Calculated properties

At the PBE0-D3(BJ) on r²SCAN+rVV10 geometries level, one Kr atom in amorphous phase of GeS2 (most favorable site in one cell, center to nearest glass atom 2.97 Å before insertion, shortest contact after insertion 3.50 Å for Kr–S) (remark: not checked against measurements; a learned potential made the glass) shows an E(host + dissolved gas) − E(host) − E(free gas) of -0.13 eV.

According to RPBE on rescaled r²SCAN geometries, S trapped at a vacancy of C in WC [P-6m2] (S next to 6 W and 8 C, including the vacancy's formation, S taken from H2S with release of H2, removed C referred to the pure element) (remark: not checked against measurements) has a solution energy without ZPE correction of 1.39 eV and an energy of solution corrected for zero-point vibrations using r2SCAN frequencies of 1.35 eV.

At the r²SCAN+rVV10 on rescaled r²SCAN geometries level, S bound to the Zr vacancy in zirconium disilicide [Cmcm, orthorhombic] (S with 2 Si and 5 Zr neighbours, host Si off its lattice sites, vacancy formation included, S from H2S releasing H2, μ_Zr from elemental Zr) (remark: not checked against measurements) shows a solution energy without ZPE correction of 4.53 eV and an energy of solution corrected for zero-point vibrations using r2SCAN frequencies of 4.44 eV.

At the PBEsol on r²SCAN geometries level, an Ag atom occupying a Ta lattice site in tantalum diboride [P6/mmm, hexagonal] (remark: not checked against measurements) shows a defect formation energy of dissolved Ag, chemical potentials fixed by bulk Ag and bulk Ta of 4.09 eV.

According to PBEsol on r²SCAN geometries, densified a-SiO2 with one extra Ga atom (q = +1, EF = Eg/2 above the VBM, average of the lowest-energy sites of all cells) (remark: not checked against measurements; the glass is a bond-switching model) has a solution energy with bulk gallium as the reference state of 0.97 eV and a solution energy relative to an isolated Ga atom of -2.10 eV.

At the optB86b-vdW on r²SCAN geometries level, an Ag atom occupying a C lattice site in hafnium carbide [Fm-3m, cubic] (Δμi ≤ 0 and vacancy E_f ≥ 0 as the only bounds on the rich limits, no limits from other compounds) (remark: not checked against measurements) shows an Ag impurity formation energy in the Hf-rich limit, referenced to bulk Ag of 3.67 eV and an Ag impurity formation energy in the C-rich limit, referenced to bulk Ag of 5.09 eV.

At the PBE0-D3(BJ) on r²SCAN+rVV10 geometries level, one triplet O2 molecule in BSG dielectric containing four boron atoms per 15 silicon atoms (represented by Si30B8O72) (lowest-energy site in one cell, centered 3.15 Å from the nearest atom of the pristine glass, shortest O–O contact 3.07 Å) (remark: not checked against measurements; the glass is a bond-switching model; the search can miss sites where the gas takes an electron or reacts) shows an E(host + dissolved gas) − E(host) − E(free gas) of -0.22 eV.

At the PBEsol on r²SCAN geometries level, gallium interstitial in amorphous Ru50Ti50 (atom relaxed after insertion at the largest voids, unweighted mean over sites) (remark: not checked against measurements; a learned potential made the glass) shows a solution energy with bulk gallium as the reference state of -0.63 eV and an insertion energy at the transition state of the easiest hop, with respect to bulk Ga of 0.66 eV.

According to RPBE on rescaled r²SCAN geometries, C bound to the O vacancy in iridium oxide [P4_2/mnm, tetragonal] (C coordinated by 3 Ir and 1 O, vacancy formation energy included, C from CH4 releasing H2, removed O referenced to elemental O) (remark: not checked against measurements) has a solution energy without ZPE correction of 3.71 eV and an energy of solution corrected for zero-point vibrations using r2SCAN frequencies of 3.20 eV.

At the HSE06 on r²SCAN geometries level, an extra Rh atom in amorphous SiOₓ with x = 1.75 (charge +3, Fermi level at mid-gap, mean over cells' lowest sites) (remark: not checked against measurements; the glass is a bond-switching model; charge or spin leaves the guest in some cells; an electronic state is unsure) shows a solution energy relative to an isolated Rh atom of 4.41 eV.

According to DFT-r2SCAN, Sn on Nb's site in NbSi2 [P6222] (rich limits set by the pure elements or spontaneous vacancies, ignoring other compounds) (remark: not checked against measurements) has a Sn impurity formation energy in the Nb-rich limit, referenced to bulk Sn of 5.50 eV and a Sn impurity formation energy in the Si-rich limit, referenced to bulk Sn of 3.89 eV.

According to DFT-r2SCAN, an extra Ti atom in porous OSG (SiCOH) with CH3:Si = 2:3 (q = +2, EF = Eg/2 above the VBM, average of the lowest-energy sites of all cells) (remark: not checked against measurements; the glass is a bond-switching model) has a solution energy with bulk titanium as the reference state of 2.35 eV and a solution energy relative to an isolated Ti atom of -2.30 eV.

At the PBEsol on r²SCAN geometries level, Os on Ru's site in RuTi [Pm-3m] (rich limits set by the pure elements or spontaneous vacancies, ignoring other compounds) (remark: not checked against measurements) shows an Os impurity formation energy in the Ru-rich limit, referenced to bulk Os of 0.10 eV and an Os impurity formation energy in the Ti-rich limit, referenced to bulk Os of -1.41 eV.

At the optB86b-vdW on r²SCAN geometries level, a Sb atom occupying an Al lattice site in platinum dialuminide [Fm-3m, cubic] (Δμi ≤ 0 and vacancy E_f ≥ 0 as the only bounds on the rich limits, no limits from other compounds) (remark: not checked against measurements) shows a Sb impurity formation energy in the Pt-rich limit, referenced to bulk Sb of -0.25 eV and a Sb impurity formation energy in the Al-rich limit, referenced to bulk Sb of 1.07 eV.

At the optB86b-vdW on r²SCAN geometries level, Pd on Al's site in TiAlN2 [I41/amd] (an ordered alloy) (remark: not checked against measurements) shows a defect formation energy of dissolved Pd, chemical potentials fixed by bulk Pd and bulk Al of 4.74 eV.

According to DD-PBE0 on r²SCAN geometries, an extra strontium atom in amorphous hydrogenated silicon carbide (a-SiC:H) with H content of 42% (for q = 0, averaged over cells with only the lowest-energy site of each counted) (remark: not checked against measurements; the glass is a bond-switching model) has a solution energy relative to an isolated Sr atom of -1.58 eV.